Computed values

Within CCSD(T)//ωB97X-D3(BJ), the reaction IrOBr3(g) + e⁻ → IrBr3(g) + O⁻(g) (remark: not checked against measurements; some of this molecule's thresholds have a large triples correction) is found to have a thermochemical threshold energy at 0 K of 2.72 eV.
a substitutional nitrogen impurity (N_O) in an amorphous oxide of In and Zn in the atomic ratio 5:1 (O site originally coordinated by four In atoms at 2.08, 2.13, 2.17 and 2.27 Å) was studied in r2SCAN meta-GGA (remark: a learned potential made the glass; not checked against measurements, and a related check on crystals missed; one site in one model), where its transition level above valence band (+1/-1) equals 0.36 eV.
Within rev-vdW-DF2 on r2SCAN+rVV10 geometries, one Ar atom in SiO2 glass with six Si atoms per OH group (represented by Si36O75H6) (at the bottleneck found in one amorphous cell, encircled by 10 Si and 10 O atoms, centered 0.64 Å from the closest unperturbed network atom, Ar and H making the closest contact at 2.32 Å) (remark: not checked against measurements; the glass is a bond-switching model) is found to have a barrier to permeation (highest point of the easiest path through the glass, relative to the free gas) of 1.81 eV and a barrier to diffusion (highest point of the easiest path through the glass, relative to the lowest site) of 2.05 eV.
Within HSE06 hybrid DFT, Ba on Ti's site in rutile TiO2 [P42/mnm] (remark: a further charge may be stable) is found to have a highest stable charge of 0.00 e and a lowest stable charge of -2 e.
wurtzite GaN with 25% Mg and 12.5% Ta on the cation sublattice (fully relaxed Ga30Mg12Ta6N48 supercell, one special quasi-random structure) was studied in r2SCAN meta-GGA (remark: not checked against measurements), where its longitudinal sound speed along c at open circuit equals 6.79 km/s.
Within r2SCAN-D4//ωB97X-D3(BJ), the electron-induced cleavage of a free Ir(CO)(PF3) molecule into neutral Ir(PF3), the CO⁺ fragment ion and 2 outgoing electrons (remark: not checked against measurements) is found to have a thermochemical threshold energy at 0 K of 16.09 eV.
Within ωB97M-V/SMD//B3LYP-D4, the aqueous-phase peracetic acid oxidation of the Ge-Si bond in a GeH(GeH3)2-SiH3 cluster representing SiGe (concerted oxidation with 3 additional explicit waters, etchant concentration 1 mol L⁻¹) (remark: this method missed its lab check; the change with temperature is unreliable; ωB97M-V's barriers for Ge and SiGe are far above those from measured etch rates) is found to have a Gibbs energy barrier at 80 °C (largest rise from the reactants or any minimum reached first) of 121.2 kJ/mol and a log10 of the Eyring rate per bond in s⁻¹ (80 °C, 1 mol/L of etchant) of -5.1.
Within ωB97M-V//ωB97X-D3(BJ), gaseous SbH(iPr) (name: hydrido(isopropyl)antimony) (remark: not checked against measurements) is found to have an adiabatic ionization energy (the cation is rearranged) of 7.59 eV.
An In atom (bonded to 5 O at 2.09 to 2.16 Å) in amorphous In-Ga-Zn oxide (In:Ga:Zn = 1:1:2) (defect-free, quenched sample 2) was studied in HSE06 on r2SCAN geometries (remark: such values missed their lab check, which had only other elements; a learned potential made the glass), where its quadrupole coupling C_Q of ¹¹⁵In equals -191 MHz.
Within r2SCAN + Boltzmann transport with a constant relaxation time, orthorhombic Pb5Ba3 [Cmcm, #63] (r²SCAN geometry, b < a < c setting) (remark: this method missed its lab check on Hall coefficients for a constant mean free path) is found to have an ordinary weak-field Hall coefficient at 295 K (negative if electron-like) (field along a) of 7.30 ×10⁻¹⁰ m³/C, an ordinary weak-field Hall coefficient at 295 K (negative if electron-like) (field along b) of 11.8 ×10⁻¹⁰ m³/C, an ordinary weak-field Hall coefficient at 295 K (negative if electron-like) (field along c) of -2.28 ×10⁻¹⁰ m³/C and an ordinary weak-field Hall coefficient at 295 K (negative if electron-like) (averaged over directions) of 5.61 ×10⁻¹⁰ m³/C.
Within B2GP-PLYP-D3(BJ)//ωB97X-D3(BJ), the process ScCl2Br(g) + e⁻ → ScClBr(g) + Cl⁺(g) + 2e⁻ (remark: not checked against measurements) is found to have a thermochemical threshold energy at 0 K of 18.16 eV.
Within scalar-relativistic r2SCAN, the Sn + Hg system (two neutral atoms in free space) (best candidate found for the electronic ground state) is found to have a highest occupied orbital energy (0.4 Å apart) of -3.09 eV, a highest occupied orbital energy (0.45 Å apart) of -5.53 eV, a highest occupied orbital energy (0.5 Å apart) of -6.38 eV, a highest occupied orbital energy (0.6 Å apart) of -2.60 eV, a highest occupied orbital energy (0.7 Å apart) of -4.02 eV and a highest occupied orbital energy (0.8 Å apart) of -5.23 eV.
Within r2SCAN+rVV10, hexafluorobutadiene adsorbed on α-cristobalite SiO2(101) with 4.9 Si-CH3 per nm² (molecular adsorbate, areal density 0.61 nm⁻²) (remark: at best metastable, as a reacted form is lower in r2SCAN+rVV10) is found to have a net Bader charge on the adsorbate of -0.02 e and a vacuum level shift on adsorption of -0.12 eV.
Within HSE06 hybrid DFT, interstitial H in HfO2 [Pca21] (net spin 1 μB at charge 0 and 0 μB at charge -1, in a metastable form at charge 0) (remark: one charge is never the lowest (negative U); from an extrapolated curve; such barriers missed their lab check, and real ones can be far lower) is found to have a classical capture barrier from the configuration-coordinate curves (electron capture at charge 0) of 0.08 eV.
Within PBEsol on HSE06 geometries, a Zn substitutional complexed with a Ge substitutional (ZnSi–GeSi) in elemental silicon (charge 0, spin 1, about Cs symmetry, nucleus: Zn with 3 Si at 2.33 to 2.44 Å and 1 Ge at 2.50 Å, part of the defect, 2.5 Å from the atom with the most spin) (remark: the ground state is unsure; the isotropic part lacks core polarization) is found to have an isotropic ⁶⁷Zn hyperfine coupling a of -3.68 MHz and an axial ⁶⁷Zn hyperfine coupling b (A∥ = a + 2b) of -3.55 MHz.
gaseous Ir(C5Me5) (name: (pentamethylcyclopentadienyl)iridium) was studied in r2SCAN-D4//ωB97X-D3(BJ) (remark: not checked against measurements), where its anion vertical detachment energy equals 0.99 eV.
Within optB86b-vdW on r2SCAN geometries, vacancy-assisted Na migration in hexagonal pentatitanium trisilicide [P63/mcm, #193] (occupying the Ti lattice site, associated with a missing Ti atom) (remark: not checked against measurements; activation energies built on it missed their lab check) is found to have a migration barrier (along [001]) of 2.71 eV, a upper bound on the migration barrier (in all three dimensions) of 3.25 eV and a top of the highest hop in which the guest moves (above the lowest guest-vacancy pair) of 1.14 eV.
Within r2SCAN meta-GGA, interstitial C in cubic Y2O3 [Ia-3] (in the lowest form on its migration path) (remark: a rival form or path lies close; an unsure charge correction; not checked against measurements) is found to have a relaxation volume (charge +4, Fermi level at the valence band top) of 17.7 Å³ and a relaxation volume (charge +4, Fermi level at the conduction band bottom) of 35.1 Å³.
the aqueous cleavage of the Si-C bond of Si(OH)3-CH3 (a cluster model of a low-k organosilicate) by two HF (3 further explicit waters, etchant at 1 mol/L, its parts already together, associative path) was studied in ωB97M-V/SMD//B3LYP-D4 (remark: this method missed its lab check), where its electronic energy of the reactant complex relative to the separated reactants equals -41.1 kJ/mol, its electronic energy of the first transition state relative to the separated reactants (Si-F forms) equals -1.1 kJ/mol, its electronic energy of the intermediate relative to the separated reactants (adduct) equals -11.4 kJ/mol, its electronic energy of the second transition state relative to the separated reactants (Si-C breaks and 2 H transfers) equals 98.7 kJ/mol and its electronic energy of the product complex relative to the separated reactants equals -138.4 kJ/mol.
Within scalar-relativistic LDA, an isolated pair of neutral Tc and Sn atoms (lowest electronic state found, relative to the separate atoms) (remark: not checked against measurements) is found to have an interaction energy (1.4 Å apart) of 41.96 eV, an interaction energy (1.5 Å apart) of 26.91 eV, an interaction energy (1.6 Å apart) of 16.38 eV, an interaction energy (1.8 Å apart) of 4.097 eV, an interaction energy (2 Å apart) of -1.391 eV and an interaction energy (2.2 Å apart) of -3.524 eV.
the gas-phase reaction Al(N(CH3)2)2(Me-amd) → Al(CH3NC(CH2)NCH3)(N(CH3)2) + HN(CH3)2 (Me-amd: N,N'-dimethylacetamidinate) was studied in transition-state theory on ωB97M(2)//PBE0-D3(BJ) with Lindemann falloff (remark: the same calculation in ωB97M-V missed its lab check on main-group rates; the saddle lies below the separated products), where its log10 of the rate constant in s⁻¹ (300 °C, in 100 Pa of N2) equals -4.6.
Within unimolecular rate theory on ωB97M(2)//PBE0-D3(BJ), gaseous TiCpCl3 (10 Pa in 100 Pa N2) (remark: the same calculation in ωB97M-V missed its lab check on main-group rates) is found to have a log10 of an upper bound on the total one-step unimolecular decomposition rate in s⁻¹ (100 °C) of -26.8, a log10 of an upper bound on the total one-step unimolecular decomposition rate in s⁻¹ (200 °C) of -17.0, a log10 of an upper bound on the total one-step unimolecular decomposition rate in s⁻¹ (300 °C) of -10.7, a log10 of an upper bound on the total one-step unimolecular decomposition rate in s⁻¹ (400 °C) of -6.3 and a temperature at which an upper bound on the total one-step unimolecular decomposition rate reaches 0.01 s⁻¹ of 540 °C.
An O atom (bonded to 1 In, 1 Ga and 1 Zn at 1.83 to 2.28 Å) in amorphous In-Ga-Zn oxide (In:Ga:Zn = 2:1:2) (defect-free, quenched sample 4) was studied in r2SCAN with semicore states (remark: such values missed their lab check; a learned potential made the glass), where its quadrupole coupling C_Q of ¹⁷O equals 4.59 MHz.
Within r2SCAN on PBEsol geometries, randomly located oxygen interstitial defects (O_i) in hexagonal elemental ruthenium [P63/mmc, #194] (c = 6.2/100 per lattice site) is found to have a density of states at the Fermi level of 0.76 states/(eV atom).